Formula  Case  Functional  Remark  Result
a-GaZnO (Ga:Zn = 1:2)  Zn atom (bonded to 4 O; 2.46 Å from the defect) at interstitial H (charge +1; as a hydroxyl; nearest metals Zn at 2.5 Å, Zn at 2.5 Å, Zn at 2.5 Å, Zn at 2.8 Å and Zn at 2.8 Å)  r2SCAN  not checked against measurements; a learned potential made the glass; without the cell's charged background, about 0.2 eV higher per unit of positive charge; with the core hole its sign may differ  initial-state Zn 1s binding-energy shift (relative to its element's mean in the defect-free film) 0.75 eV; initial-state Zn 1s binding-energy shift (relative to the same atom without the defect) 0.30 eV
(Ca, Ge)-codoped w-GaN with Ca on 4.17% and Ge on 4.17% of cation sites  zero stress, one Ga44Ca2Ge2N48 special quasirandom structure (SQS)  PBEsol  not checked against measurements  longitudinal sound speed along c at open circuit 7.76 km/s
(0001)-oriented wurtzite-phase ZnO, surface-hydroxylated to 5.6 bridging OH groups/nm²  N atom (bonded to 3 H, and to Zn of the surface; donating 2 H bonds to O) of intact adsorbed NH3, areal coverage of 0.92 per square nanometer  r²SCAN on r²SCAN+rVV10 geometries  the slab has an unscreened polarization field; a bond of the surface opens  Bader charge of N (ground state) -1.34 e; Bader charge of N (with the core hole, counting its charge) -1.32 e; adsorbate's gain of Bader electrons with the core hole (which overstates the charge transfer) 0.28
one Ag adatom at the triangular-microfaceted B step of the Os(0001) surface  -  r²SCAN+rVV10  this method missed its lab check on barriers  hopping barrier on the upper terrace 0.093 eV; hopping barrier along the step's foot 0.389 eV; barrier for descending the step by a hop, from its upper edge 0.451 eV; Ehrlich-Schwoebel barrier by a hop (descent saddle less terrace saddle) 0.366 eV